{"compound": "CsBa2O6I", "space_group": "R3", "method": "GGA-PBEsol", "remark": "doubtful", "harmonic mean of the directional hole effective masses [m₀]": 3.600}
{"compound": "Rb2AuCl", "space_group": "P4/mmm", "method": "BEEF-vdW", "V/N [Å³ per atom]": 36}
{"compound": "ordered Mg0.75Zn0.25O", "space_group": "Cmmm", "system": "at 8 GPa", "method": "GGA-PBEsol", "V/N [Å³ per atom]": 9}
{"compound": "TaNbVN3", "space_group": "Cm", "method": "PET-OMAD-S (machine-learned potential)", "remark": "without LO-TO splitting", "highest optical phonon frequency at Γ [1/cm]": 660}
{"compound": "TiRh4Zn2Al", "space_group": "P4/mmm", "method": "HSE", "remark": "doubtful: it includes the strain energy of another functional's geometry", "formation enthalpy [eV per atom]": -1.0}
{"compound": "SrZrN2", "space_group": "R-3m", "system": "+2.4% biaxial strain in the (0001) plane", "method": "GGA-PBEsol", "E_strain [meV per atom]": 18.01, "average of the two in-plane principal stresses (tension taken as positive) [GPa]": 8.224}
{"compound": "Nb2VAu9", "space_group": "P-3m1", "method": "DFT-LDA", "net magnetic moment μ [μ_B/atom]": 0.6}
{"compound": "Ba2NH (barium nitride hydride)", "space_group": "P-3m1", "method": "PBEsol+SOC", "calculated band gap Eg [eV]": 1.4}
{"compound": "YPdCd4", "space_group": "F-43m", "method": "r²SCAN-L", "electronic density of states near the Fermi level (within about 0.2 eV) [states/eV per atom]": 0.652}
{"compound": "L10 VPt", "system": "+2% biaxial strain in the (001) plane", "method": "WC", "min. optical phonon freq. at Γ (imag. as negative) [1/cm]": 159.4}
{"compound": "Sc2InGaN4", "space_group": "Pm", "system": "on the lattice of Sc2InAlN4", "method": "r²SCAN", "min. optical phonon freq. at Γ (imag. as negative) [1/cm]": 104.1}
{"compound": "Li2ZnGeTe4", "space_group": "I-4", "method": "HISS+SOC", "V/N [Å³ per atom]": 30}
{"compound": "TaNbSi3C5", "space_group": "P3m1", "method": "GGA-PBEsol", "bulk modulus B [GPa]": 207}
{"compound": "GaBiS4", "space_group": "Cmmm", "method": "r²SCAN", "electronic density of states near the Fermi level (within about 0.2 eV) [states/eV per atom]": 0.595}
{"compound": "In3AlBi4", "space_group": "R3m", "method": "PET-OMAD-S (machine-learned potential)", "bulk modulus B [GPa]": 36}
{"compound": "ordered In0.5Ga0.5P0.5Sb0.5", "space_group": "Pmm2", "system": "+3% uniaxial strain along [100], other dimensions held", "method": "GGA-PBEsol", "remark": "without LO-TO splitting", "highest optical phonon frequency at Γ [1/cm]": 296}
{"compound": "MgNi2Ga", "space_group": "P63/mmc", "method": "PET-OMat-S (machine-learned potential)", "min. optical phonon freq. at Γ (imag. as negative) [1/cm]": 86.67}
{"compound": "Mo3Ni", "space_group": "Cmmm", "method": "GGA-PBEsol", "remark": "without LO-TO splitting", "highest optical phonon frequency at Γ [1/cm]": 272}
{"compound": "Mg2Cd5STe6", "space_group": "R3m", "system": "-1.2% biaxial strain in the (0001) plane", "method": "B3LYP+SOC", "calculated minimum direct band gap [eV]": 1.097, "E_strain [meV per atom]": 2.194, "average of the two in-plane principal stresses (tension taken as positive) [GPa]": -0.855}
{"compound": "TiAl3-type Pd3In", "space_group": "I4/mmm", "system": "+1.5% uniaxial strain along [110]", "method": "PET-OMat-S (machine-learned potential)", "E_strain [meV per atom]": 0.938, "stress along the uniaxial loading direction (positive for tension) [GPa]": 1.175}
{"compound": "BaSrPtGa", "space_group": "R3m", "system": "at 2 GPa", "method": "HSE03", "remark": "without LO-TO splitting", "highest optical phonon frequency at Γ [1/cm]": 189}
{"compound": "ordered BeZn2STe0.5Se1.5", "space_group": "C2", "method": "r²SCAN+D3(BJ)", "remark": "doubtful: it includes the strain energy of another functional's geometry", "formation enthalpy [eV per atom]": -0.8}
{"compound": "Y2O2Te (yttrium oxytelluride)", "space_group": "I4/mmm", "method": "GGA-PBEsol", "remark": "without LO-TO splitting", "highest optical phonon frequency at Γ [1/cm]": 518}
{"compound": "LaScRu", "space_group": "P4/nmm", "method": "HSE12", "electronic density of states near the Fermi level (within about 0.2 eV) [states/eV per atom]": 0.508}